DFT results

Task: estimate the r2SCAN shifted to the HSE06 gap result for Li$_{2}$MgHfS$_{4}$ (No. 119).
Answer: refractive index at long wavelengths 2.51, electronic permittivity 6.29, refractive index at 589 nm 2.71, birefringence at long wavelengths 0.012, birefringence at 589 nm 0.023 and onset of direct absorption at 1 per μm 2.76 eV

Q: What does r²SCAN give for TiCoNiSi (F-43m)?
A: The log moment slope with log volume is 1.42 and the hydrostatic bulk modulus is 202 GPa.